Computed values

According to DFT (PBEsol), ZrTi₂Pt₃Si₃ (space group P3m1) (-1% biaxial strain parallel to (0001)) has a calculated band-gap energy of 0.99 eV.

According to DFT (PBEsol), LuIn2Ga2N5 (space group Imm2) (remark: doubtful) has a direction-averaged lattice contribution to the thermal conductivity at room temperature of 38.23 W/mK and an orientation-averaged phonon thermal conductivity at room temperature for isotopically pure material of 39.45 W/mK.

According to PET-OMat-S (machine-learned potential), Sc3GaAlN5 (space group R3m) has a volume per atom of 13.3 Å3/atom.

At the rMS-RPBEl level, Bi₃S₃O₂ (space group I4/mmm) (+1.5% [100] uniaxial strain) shows a calculated band-gap energy of 0.28 eV.